Computed values

Ga₂Cu₂Eu [P4/nmm, tetragonal]
functional: HISS
net magnetic moment μ: 1.50 μB/atom

CoIr₃Ru(0 0 1) slab [C2/m, monoclinic], slab thickness = 10.1 Å
functional: vdW-DF2
net magnetic moment μ: 0.26 μB/atom